InGaZnO4 in non-crystalline form, reaction Zn-O + HF → Zn-F + H-O of one molecule with one Zn-O bond, at one 1.99 Å bond picked for a low product, with the attacked Zn bonded to 4 O, and the leaving O to 1 Ga, 1 Zn and 1 In at angles of 100° and 116° to the bond by r2SCAN+rVV10 (remark: this method missed its lab check on reaction energies; a learned potential made the glass; other bonds change too; the search is unsure in glasses with a metal; the molecule falls apart with no barrier; includes a lasting rearrangement of the glass) => ΔE_rxn (vs. free molecule + empty glass, negative = favourable) -1.39 eV